{"formula": "As vacancy near the interface of Al₂O₃ on cation-terminated In₀.₅Ga₀.₅As(001)", "case": "4.9 Å deep in In₀.₅Ga₀.₅As, from interface 1 at its cation-terminated top (001) face bordering Al₂O₃", "xc": "hybrid DFT (HSE06)", "remark": "one site in one model; shallow levels aren't counted; includes a wider rearrangement of the stack", "charge state with the lowest formation energy at every Fermi level in the In₀.₅Ga₀.₅As gap [e]": 1}